Calculated properties

## initially unpassivated, dimerized silicon (100) in the buckled p(2×2) structure, after adsorbing 3.4 bromine atoms per nm², 1.18 nm² cell
RPBE//r2SCAN+rVV10 results
remark: r2SCAN+rVV10 missed its lab check on level shifts
ΔE_vac vs. the unmodified surface (referenced to the potential deep in the slab): 0.31 eV

## TaC (space group Fm-3m), Cu on Ta's site
r2SCAN results
Cu Bader charge: 0.67 e
Cu site moment, m(Cu): 0.0 Bohr magnetons
relaxation volume ΔV_rel: -0.3 Å3
shortest Cu-C interatomic distance: 2.11 Å

## amorphous HfO2 surface bearing 6.7 OH groups per nm², tetrakis(dimethylamido)hafnium adsorbed on a full inhibitor layer of acetic acid (bound by AcOH + OH* → C2H3O2* + H2O; 6.7 per nm²), 1.19 nm² cell, gas at 10 Pa
transition-state theory on ωB97M-V//r2SCAN+rVV10 results
remark: not checked against measurements; one patch of a glass that a learned potential made; with estimated vibrations
log10 of the equilibrium fractional coverage by the intact molecule at 250 °C, ignoring reactions: -11.6

## defective SrTiO3 (perovskite, 8 f.u. cell, 1 Ti vacancy + 2 O vacancies), lowest arrangement found, stress-free
r2SCAN+rVV10 results
remark: not checked against measurements
energy relative to 0.875 perovskite SrTiO3 + 0.125 rock-salt SrO: 370.6 meV per formula unit

## adsorbed Ta cluster of size n = 6 on Mo(110), unreacted with the surface
PBEsol results
remark: the same calculation in r2SCAN+rVV10 missed its lab check
energy of the heaped or upright form less the flat-lying form: 1.31 eV

## β-gallia, Mn_Ga center, charge 0, spin 2, on the Ga site with 6 O at a mean 2.00 Å, about C1 symmetry, nucleus: Ga with 6 O at 1.90 to 2.13 Å, 3.06 Å from the atom with the most spin
DD-PBE0 on HSE06 geometries results
CQ(⁶⁹Ga): 11.6 MHz
net unpaired spin inside the atomic Voronoi polyhedron: 0.003 electrons

## amorphous In-Ga-Zn oxide (In:Ga:Zn = 4:2:3), O atom (bonded to 1 In, 1 Ga and 2 Zn; 3.87 Å from the defect) at interstitial H (charge +1; as a hydroxyl; nearest metals Zn at 2.5 Å, Zn at 2.5 Å, In at 2.5 Å, Ga at 2.8 Å and Ga at 2.8 Å)
r2SCAN results
remark: not checked against measurements; a learned potential made the glass; without the cell's charged background, about 0.2 eV higher per unit of positive charge; with the core hole its sign may differ
initial-state O 1s core-level binding energy shift relative to the O average in the defect-free film: 0.26 eV
O 1s binding energy shift in the initial-state approximation, relative to the same atom without the defect: 0.03 eV

## gas-phase dissociative electron attachment e⁻ + Si(O)HMe → Si(O)H⁻ + CH3
PBE0-D3(BJ)//ωB97X-D3(BJ) results
remark: not checked against measurements
thermochemical reaction threshold ΔE(0 K): 1.61 eV

## α-cristobalite SiO2(101) with 4.9 single silanols per nm², etch step (*CH2)SiF2(CH3) + HF(g) + H2O(g) → *CH3 + H2O(g) + SiF3(CH3)(g) (HF breaking the last Si-C back bond, with H2O as the proton's relay), 1.63 nm² cell
r2SCAN+rVV10 results
transition-state Bader charge of the reacting C atom: -1.42 e
transition-state Bader charge of the reacting Si atom: 3.20 e
transition-state Bader charge of the reacting F atom: -0.87 e
transition-state Bader charge of the reacting O atom: -1.14 e

## H at an interstitial site in amorphous In-Ga-Zn oxide (In:Ga:Zn = 2:1:1 at. ratio), charge -1, with H bonded to In at 1.77 Å, and 2.78 Å from the nearest O
r2SCAN results
remark: a learned potential made the glass; this method's wavenumbers just missed their lab check
highest harmonic wavenumber of H: 1587 cm^-1
net Bader charge of H: -0.41 e

## amorphous Ga-Zn oxide (Ga:Zn = 1:2), O atom (bonded to 3 Zn; 2.55 Å from the defect) at an O vacancy (charge 0; the missing O was bonded to 1 Ga and 3 Zn; nearest metals Zn at 1.5 Å, Ga at 1.7 Å, Zn at 2.0 Å, Zn at 3.1 Å and Zn at 3.2 Å)
r2SCAN results
remark: not checked against measurements; a learned potential made the glass; with the core hole its sign may differ
initial-state O 1s core-level binding energy shift relative to the O average in the defect-free film: -0.56 eV
O 1s binding energy shift in the initial-state approximation, relative to the same atom without the defect: -0.03 eV

## SiHI* dissociation to SiH* + I* at the (111) surface of copper
harmonic transition-state theory on RPBE//rev-vdW-DF2 results
log10 kf(200 °C) in s⁻¹: 9.9
log10 kf(300 °C) in s⁻¹: 10.3
log10 kf(400 °C) in s⁻¹: 10.6
log10 of the site-normalized backward rate constant in s⁻¹ at unit coverages, 300 °C: 7.5

## V_O near the HfO2/Si(001) interface, 5.3 Å into the amorphous HfO2 from interface 1, the upper (001) face of Si against HfO2, at a site bonded to 3 Hf
HSE06 results
remark: one site in one model; shallow levels aren't counted; the defect moves or rebonds away from this site; a lower structure may be missing
thermodynamically stable charge state across the entire band gap of Si: 2 e

## the gas-phase reaction Al(CH3CH(CH3)O)(C2H5)2 → Al(C2H5)2 + CH3CH(CH3)O
a collision-limit estimate on PBE0-D3(BJ) with Lindemann falloff results
remark: not checked against measurements
log10 of an upper bound on the rate constant in s⁻¹ at 300 °C, in 100 Pa of N2: -22.2

## N vacancy near the interface of Al0.25Ga0.75N strained in-plane to the GaN(0001) lattice, 6.2 Å into the GaN from interface 2, the N face, (000-1), of GaN against Al0.25Ga0.75N, at a site bonded to 4 Ga
HSE06 results
remark: one site in one model; this method missed its lab check
one third of the trace of the 69Ga hyperfine tensor A, atom with the most spin, charge state 0: 802.4 MHz

## isolated neutral Ne–Ba atom pair, lowest electronic state found, spin-unrestricted
scalar-relativistic Hartree-Fock results
remark: the basis may hold a barely bound electron too tightly; unlike r2SCAN's
number of spin-up minus spin-down electrons with the atoms 0.35 Å apart: 2

## amorphous 1:1:2 indium-gallium-zinc oxide, O atom (bonded to 2 In and 1 Ga; 3.43 Å from the defect) at an O vacancy (charge +2; the missing O was bonded to 1 In, 1 Ga and 2 Zn; nearest metals Zn at 1.7 Å, In at 2.3 Å, Ga at 2.5 Å, Zn at 3.1 Å and Zn at 3.3 Å)
LAK on r2SCAN geometries results
remark: such values missed their lab check; a learned potential made the glass; includes a lasting rearrangement of the glass
¹⁷O QCC (C_Q): 5.12 MHz

## NH2/OH/NH-terminated amorphous Si2N2O (1.7, 3.4 and 3.4 groups/nm², respectively), reaction O-H* + MoOCl4 → O-MoOCl3* + HCl, 1.18 nm² cell
r2SCAN+rVV10 results
remark: this method missed its lab check on barriers; its edge-sharing tetrahedra may be unusually reactive; one patch of a glass that a learned potential made; the slab has a lower form
activation barrier relative to the adsorbed state: 0.43 eV
saddle-point energy relative to the isolated reactants: -0.71 eV

## α-PbO2 phase of TiO2 with 1 beryllium in place of titanium and 1 oxygen vacancy per 12 formula units, lowest arrangement found, stress-free
LDA results
remark: the same calculation in r2SCAN+rVV10 missed its lab check; these methods wrongly put other TiO2 phases below rutile; the α-PbO2-type cell's phonons weren't tested
E − E_rutile: -14.6 meV per formula unit

## rhodium monosilicide (space group Pnma), Si_i center
PBEsol results
remark: the same calculation in r2SCAN missed its lab check on diffusion in compounds
activation energy for migration along [010]: 0.39 eV
activation energy for diffusion along b (formation + migration), stoichiometric crystal at 300 °C: 3.46 eV
c-axis migration barrier: 0.39 eV
activation enthalpy for diffusion parallel to c, ΔHf + ΔHm, at stoichiometry and 300 °C: 3.46 eV

## transfer of CH3CH(CH2)CH3 from adsorbed Al(CH3CH(CH2)CH3)(Me-amd) onto the Al/Ir-terminated IrAl(110) surface to leave adsorbed Al(Me-amd), Me-amd: N,N'-dimethylacetamidinate
rev-vdW-DF2 results
Al-C separation at the saddle point for the dissociating bond: 2.74 Å
imaginary frequency of the transition state (magnitude, rigid slab): 148 cm^-1
net Bader charge of the adsorbate at the transition state: 0.62 e
zero-point energy contribution to the forward activation barrier: -0.07 eV

## H-passivated Si(001)-2×1, neutral Pb atom on Si's site, 2.36 nm² cell
HSE06-D3(BJ)//r2SCAN+rVV10 results
remark: its k-points omit Γ, so the gap may be too wide
calculated gap of the thin slab with its surface states (with Pb in the fourth atomic layer (between the dimer rows)): 1.77 eV
highest occupied level of the slab (with Pb in the fourth atomic layer (between the dimer rows), relative to vacuum): -5.23 eV
lowest unoccupied level of the slab (with Pb in the fourth atomic layer (between the dimer rows), relative to vacuum): -3.46 eV
calculated gap of the thin slab with its surface states (with Pb in the fourth atomic layer (under a dimer row)): 1.76 eV
highest occupied level of the slab (with Pb in the fourth atomic layer (under a dimer row), relative to vacuum): -5.23 eV
lowest unoccupied level of the slab (with Pb in the fourth atomic layer (under a dimer row), relative to vacuum): -3.47 eV

## gas-phase ligand exchange Pt(CH3)2(cod) + AlH3 → PtH(CH3)(cod) + AlH2(CH3), cod: 1,5-cyclooctadiene
PBE0-D3(BJ) on a saddle from the learned potential OrbMol-v2 results
remark: not checked against measurements; DFT didn't confirm this saddle
ΔEel(separated reactants → TS) for step 2 of 2 on the singlet potential energy surface: -93.3 kJ/mol

## N(CH3)3* → CH3N(CH2)CH3* + H* on the Al-terminated RuAl(100) surface
r2SCAN+rVV10//rev-vdW-DF2 results
remark: the same calculation in rev-vdW-DF2 missed its lab check
Ea from the adsorbed reactant: 1.44 eV
transition-state energy relative to the gas-phase reactant: 0.37 eV